Calculated properties

3R-InSe, substitutional Li impurity at the In site (Li_In) (site 2 of 2), 1 in 14 by rVV10 → theoretical energy gap between occupied and unoccupied states 0.000 eV
K₂CdSn (space group Cmcm), neutral Cu in an interstitial position (Cuᵢ), 32-atom cell by r2SCAN → theoretical energy gap between occupied and unoccupied states 0.000 eV
BaB₂VO₆ (space group R-3), substitutional Ge impurity at the B site (Ge_B), 1 in 8 by HSE06 → theoretical energy gap between occupied and unoccupied states 1.436 eV, total spin magnetic moment of the cell 5 μ_B, largest local magnetic moment (spin contribution) 1.849 μ_B
TlMo₂O₂Cl₇ (space group P-1) by HSE06 → theoretical energy gap between occupied and unoccupied states 2.470 eV, largest local magnetic moment (spin contribution) 0.894 μ_B
In₃AlAs₂Sb₂ (space group Pm), substitutional Pb impurity at the In site (Pb_In) (site 3 of 3), 1 in 12 by vdW-DF-C09 → theoretical energy gap between occupied and unoccupied states 0.000 eV
MgZn₅O₆ (space group P2), substitutional Cu impurity at the Zn site (Cu_Zn) (site 1 of 3), 1 in 10 by PBEsol → theoretical energy gap between occupied and unoccupied states 0.000 eV
InGa3As3Sb (space group P3m1) by HSE06 → theoretical energy gap between occupied and unoccupied states 0.175 eV
In₂Al₄N₅As (space group P3m1) by HSE06 → theoretical energy gap between occupied and unoccupied states 0.000 eV
ZrS₃ (space group P2₁/m), substitutional Ag impurity at the Zr site (Ag_Zr), 12.5% Ag by HSE06+D3(BJ) → theoretical energy gap between occupied and unoccupied states 0.556 eV, total spin magnetic moment of the cell 1 μ_B, largest local magnetic moment (spin contribution) 0.178 μ_B
BeHgZnS₃ (space group Imm2), substitutional As impurity at the S site (As_S) (next to 2 Be), 1 in 15 by PBEsol0 → theoretical energy gap between occupied and unoccupied states 1.417 eV, total spin magnetic moment of the cell 1 μ_B, largest local magnetic moment (spin contribution) 0.236 μ_B
Hf4ZrSSe9 (space group P3m1), neutral H interstitial, 45-atom cell by r²SCAN+D3(BJ)-ATM → theoretical energy gap between occupied and unoccupied states 0.000 eV
delafossite CuInO₂ (space group R-3m), substitutional Ge impurity at the O site (Ge_O), 1 in 26 by AM05 → theoretical energy gap between occupied and unoccupied states 0.113 eV
CaGa₄O₇ (space group C2/c), substitutional Pb impurity at the Ga site (Pb_Ga) (site 2 of 2), 1 in 8 by r²SCAN0 → theoretical energy gap between occupied and unoccupied states 2.002 eV, total spin magnetic moment of the cell 1 μ_B, largest local magnetic moment (spin contribution) 0.220 μ_B
Y₂TaNbO₈ (space group Cm), substitutional Mo impurity at the Ta site (Mo_Ta), 1 in 4 by DSH → theoretical energy gap between occupied and unoccupied states 3.808 eV, total spin magnetic moment of the cell 1 μ_B, largest local magnetic moment (spin contribution) 0.543 μ_B
La2PdO2 (space group I4/mmm), Sr substituting for La, 1 in 10 by PBEsol → theoretical energy gap between occupied and unoccupied states 0.000 eV
In₅GaSb₆ (space group P2), neutral Sb vacancy (V_Sb) (next to 4 In), 24-atom cell by PBEsol → theoretical energy gap between occupied and unoccupied states 0.000 eV